Computed values

When Ga-site Si (SiGa) in Sc2Ag3Ga2 (C2/m, no. 12) (on 1 of 8 sublattice sites) is calculated with r²SCAN+SOC, the density of states within about 0.4 eV of the Fermi level is 0.497 states/eV per atom. We ran sX-LDA on the (100) facet of ErSF (P4/nmm, no. 129) (3.7 Å slab) (remark: not the ground state; doubtful: this k-mesh is coarse for a metal) and found that its ionization potential is 6.96 eV. We ran HISS on the (010) facet of Rb2CaZn2Se4 (C2/m, no. 12) (6.2 Å slab) and found that its calculated smallest direct gap is 1.598 eV. When the (11-20) facet of InAlAs2 (P3m1, no. 156) (4.1 Å slab) is calculated with evGW0@r²SCAN, the calculated smallest direct gap is 3.610 eV. We ran DFT-r2SCAN on Rb2CaThSe4 (P2/m) and found that its lattice constant a is 7.495 Å, its lattice constant b is 4.385 Å and its lattice constant c is 8.330 Å. When Mo4Rh5Zn (P4/mmm) is calculated with DFT-PBEsol, the lowest optical phonon at the zone centre (negative if imaginary) is 64.00 cm⁻¹. When the (100) facet of CrB-type tungsten monoboride (9.5 Å slab) is calculated with DFT-PBEsol, the surface energy is 4.03 J/m2. When ZrPtGe (P63mc, no. 186) is calculated with HSEsol, the density of states within about 0.4 eV of the Fermi level is 0.198 states/eV per atom. When the neutral La vacancy (VLa) (next to 2 P, 1 Rh and 3 S) in La6RhP2S3 (C2/m, no. 12) (36-site supercell) is calculated with DFT-r2SCAN, the mean outward shift of the defect site's first shell of neighbours is 0.092 Å and the largest shift of a host atom is 0.138 Å. We ran optB88-vdW on a neutral W vacancy in FeWO4Cl (P4/nmm) (28-atom cell) (remark: not the ground state) and found that its net spin moment of the cell is 14 μB and its largest spin moment on one atom is 2.513 μB. When In8Bi4Se3S (C222, no. 21) is calculated with r²SCAN+rVV10, the density of states within about 0.4 eV of the Fermi level is 0.299 states/eV per atom. When Zn-site Al (AlZn) in CaMgYZn (F-43m, no. 216) (on 1 of 8 sublattice sites) is calculated with AM05 (remark: doubtful: it includes the strain energy of another functional's geometry), the substitution energy is -0.48 eV. We ran DFT-r2SCAN on a neutral C-on-P antisite in Nb4AlC2P (P-6m2) (32-atom cell, from the pure elements) and found that its formation energy is 1.98 eV. When the (10-10) facet of Mg5Cu (P-62m, no. 189) (13.8 Å slab) is calculated with TM, the work function is 3.45 eV. We ran SG4 on the (110) surface of Co4NiAl5 (P4/mmm) (8.0 Å film) and found that its work function is 4.82 eV. We ran r²SCAN+SOC on the (010) facet of Y6Rh5Cu (Cmmm, no. 65) (7.2 Å slab) and found that its work function is 3.55 eV. When ThCr2Si2-type HoFe2Si2 (I4/mmm, no. 139) is calculated with DFT-PBEsol (remark: doubtful), the lattice constant c is 9.431 Å. Experiment gives it a = 3.901, c = 9.921 Å (ThCr2Si2 type). We ran DFT-HSE06 on the (110) facet of HfTiCu (P4/nmm, no. 129) (4.3 Å slab) and found that its work function is 4.13 eV. We ran AM05 on Cl substituting for F in HgGeF6 (R-3) (1 in 24) and found that its calculated widest gap near the Fermi level is 2.225 eV and its calculated gap between filled and empty levels is 2.225 eV. When Ti2VGe2 (P4/mbm) is calculated with DFT-HSE06, the density of states within about 0.2 eV of the Fermi level is 0.388 states/eV per atom. When TaMo3Se8 (Pm, no. 6) is calculated with HSEsol, the density of states within about 0.4 eV of the Fermi level is 0.226 states/eV per atom. We ran rVV10 on a sheet of Zr2Sn2S7Se (Pm) (1 layer) (remark: doubtful) and found that its ionization potential is 6.63 eV. When the (100) facet of Ni2Ge3O8 (C2/m, no. 12) (4.7 Å slab) is calculated with DFT-PBEsol, the largest spin moment on one atom is 1.442 μB. When the (110) facet of FePt5 (P4/mmm, no. 123) (5.8 Å slab) is calculated with MEAM (force field), the surface energy is 2.41 J/m2.